DFT results

monoclinic YScAg₆ (space group C2/m) by r²SCAN → elastic constant C11 137 GPa, elastic constant C12 80.9 GPa, elastic constant C13 62.7 GPa, elastic constant C22 113 GPa, elastic constant C23 75.4 GPa, elastic constant C33 132 GPa